B$_{3}$CaLiMg$_{3}$N$_{6}$ in No. 166 / rev-vdW-DF2 (remark: doubtful: it includes the strain energy of another functional's geometry) / alloy formation enthalpy from the Im-3m parent compounds LiCa$_{4}$B$_{3}$N$_{6}$ and LiMg$_{4}$B$_{3}$N$_{6}$: -27.34 meV per atom